formula, symmetry, method, result
TaV2Co5 intermetallic, "I4/mmm, No. 139", r²SCAN, unscreened plasma energy of free electrons 2.96 eV; least unscreened plasma energy over polarisations 2.79 eV; lowest plasmon 16.13 eV; sunlight absorbed by an opaque piece 44 %; daylight through a 10 nm film 16 %; width of hyperbolic range 0.00 eV
C5H7NO, P21/c, r2SCAN+rVV10 shifted to the HSE06 gap, refractive index at long wavelengths 1.75; electronic permittivity 3.08; refractive index at 589 nm 1.80; birefringence at long wavelengths 0.338; birefringence at 589 nm 0.387; Abbe number 20
lanthanum iron tin sulfide La6FeSn2S14, "P3, No. 143", r²SCAN, computed band gap 0.85 eV
La2AgZn, Fm-3m, r²SCAN, volume 27.3 Å³/atom